formula, system, theory, remark, result
5-layer stack of MoS2 in AbA BcB CbC BcB AbA stacking, "stacking listed bottom to top, anions in uppercase", rev-vdW-DF2 with spin-orbit coupling, not checked against measurements, mean electrostatic potential at layer 2's atoms minus layer 1's (from the bottom) -53.0 mV; mean electrostatic potential at layer 3's atoms minus layer 2's (from the bottom) -1.5 mV; mean electrostatic potential at layer 4's atoms minus layer 3's (from the bottom) 1.5 mV; mean electrostatic potential at layer 5's atoms minus layer 4's (from the bottom) 53.0 mV
5-layer stack of WS2 in AbA CaC BcB CaC AcA stacking, "stacking listed bottom to top, anions in uppercase", LDA, not checked against measurements, mean electrostatic potential at layer 2's atoms minus layer 1's (from the bottom) 91.0 mV; mean electrostatic potential at layer 3's atoms minus layer 2's (from the bottom) 78.2 mV; mean electrostatic potential at layer 4's atoms minus layer 3's (from the bottom) -78.4 mV; mean electrostatic potential at layer 5's atoms minus layer 4's (from the bottom) -13.0 mV
5-layer stack of BN in Ab Ba Ac Cb Bc stacking, "stacking listed bottom to top, anions in uppercase", rev-vdW-DF2 with spin-orbit coupling, not checked against measurements, mean electrostatic potential at layer 2's atoms minus layer 1's (from the bottom) 30.7 mV; mean electrostatic potential at layer 3's atoms minus layer 2's (from the bottom) 139.7 mV; mean electrostatic potential at layer 4's atoms minus layer 3's (from the bottom) 138.0 mV; mean electrostatic potential at layer 5's atoms minus layer 4's (from the bottom) -24.3 mV
5-layer stack of WSe2 in AbA BcB CaC AcA CbC stacking, "stacking listed bottom to top, anions in uppercase", r2SCAN+rVV10, not checked against measurements, mean electrostatic potential at layer 2's atoms minus layer 1's (from the bottom) -40.1 mV; electron transfer upward from layer 1 to layer 2 1.34 ×10¹² cm⁻²; mean electrostatic potential at layer 3's atoms minus layer 2's (from the bottom) -48.0 mV; electron transfer upward from layer 2 to layer 3 1.44 ×10¹² cm⁻²; mean electrostatic potential at layer 4's atoms minus layer 3's (from the bottom) -1.4 mV; electron transfer upward from layer 3 to layer 4 -0.03 ×10¹² cm⁻²
stack of 4 MoSe2 monolayers arranged as AbA CaC AcA CaC, "stacking listed bottom to top, anions in uppercase", optB86b-vdW, not checked against measurements, mean electrostatic potential at layer 2's atoms minus layer 1's (from the bottom) 58.6 mV; mean electrostatic potential at layer 3's atoms minus layer 2's (from the bottom) 0.6 mV; mean electrostatic potential at layer 4's atoms minus layer 3's (from the bottom) -8.8 mV
a 4-layer stack of InSe in AbbA BccB CbbC BccB stacking, "sites lettered from the bottom, anions in capitals", rev-vdW-DF2 with spin-orbit coupling, not checked against measurements, mean electrostatic potential at layer 2's atoms minus layer 1's (from the bottom) 9.0 mV; mean electrostatic potential at layer 3's atoms minus layer 2's (from the bottom) -0.2 mV; mean electrostatic potential at layer 4's atoms minus layer 3's (from the bottom) -18.9 mV